crystal; theory; remark; result
amorphous Ti37Si33Nb30 oxide; r2SCAN+rVV10; a learned potential made the glass; "density 3.462 g/cm³; Young's modulus 80.2 GPa; mean coordination of the cations 4.84; mean bond length 1.830 Å; formation energy -3.01 eV/atom"
amorphous Ge-Si-La-O (cation ratio Ge:Si:La = 68:27:5); r2SCAN+rVV10; a learned potential made the glass; "density 3.438 g/cm³; Young's modulus 49.2 GPa; mean coordination of the cations 4.15; mean bond length 1.776 Å; formation energy -2.14 eV/atom"
amorphous cobalt-zirconium-boron (86 at.% Co, 7 at.% Zr and 7 at.% B); r²SCAN; a learned potential made the glass; "density 8.495 g/cm³; mean coordination 12.3; mean bond length 2.523 Å; formation energy 0.0305 eV/atom"
amorphous Hf16.4Si11.6La9.3O48.3N14.4; r2SCAN+rVV10; a learned potential made the glass; "density 6.798 g/cm³; Young's modulus 116 GPa; mean coordination of the cations 5.67; mean bond length 2.157 Å; formation energy -3.04 eV/atom"